DFT results

HSE06 with spin-orbit coupling run on CdP2 (space group P-3m1) finished: calculated band gap = 0.00 eV [measured: CdP2 (phase not stated): band gap = 1.93 eV (approximate)]
G0W0 with spin-orbit coupling run on CuAu-ordered Ga2SbAs (space group P-4m2, tetragonal) finished: calculated band gap = 0.51 eV [measured: GaAs0.5Sb0.5 (alloy, F-43m): band gap = 0.81 eV]
DFT-HSE06 run on SbO5P (space group C2/c, monoclinic) finished: calculated band gap = 4.86 eV
DFT-HSE06 run on PdMn3S6 (space group C2/m, monoclinic) finished: calculated band gap = 0.86 eV
DFT-HSE06 run on Cd4MgO5 (space group I-4, tetragonal) finished: calculated band gap = 1.63 eV
G0W0 with spin-orbit coupling run on KCaBi (space group P4/nmm) finished: calculated band gap = 1.52 eV
r2SCAN+rVV10 run on In2S3 (space group Fddd, orthorhombic) finished: calculated band gap = 1.29 eV [measured: In2S3 (I41/amd): band gap = 1.96 eV]
r2SCANh run on La4Ti5Te3O24 (space group P1) finished: calculated band gap = 3.13 eV
DFT-HSE06 run on SnMg2SiP4 (space group I-4, tetragonal) finished: calculated band gap = 2.34 eV
r2SCAN+rVV10 run on delafossite AgLuO2 (space group R-3m, rhombohedral) finished: calculated band gap = 2.46 eV
DFT-HSE06 run on V2Cd3O8 (space group Cmce, orthorhombic) finished: calculated band gap = 4.39 eV
DD-r2SCANH with spin-orbit coupling run on Ba3Ti2O7 (space group Fmm2) finished: calculated band gap = 4.55 eV
DFT-HSE06 run on Mg2WO5 (space group Cmcm) finished: calculated band gap = 3.91 eV
DFT-r2SCAN run on Hf3AlC (space group Pm-3m) finished: calculated band gap = 0.00 eV
DFT-r2SCAN run on double perovskite TaLuBa2O6 finished: calculated band gap = 3.96 eV
DFT-HSE06 run on Sn3RbAs3 (space group Pnma, orthorhombic) finished: calculated band gap = 0.99 eV